1. orthorhombic LiC4PN4F2 (Pbcm): r2SCAN shifted to the HSE06 gap refractive index at 589 nm (along a) 1.53, refractive index at 589 nm (along b) 1.60, refractive index at 589 nm (along c) 1.54
2. RbPSe3 (P3121): r2SCAN+rVV10 shifted to the HSE06 gap refractive index at 589 nm (across c) 2.65, refractive index at 589 nm (along c) 2.61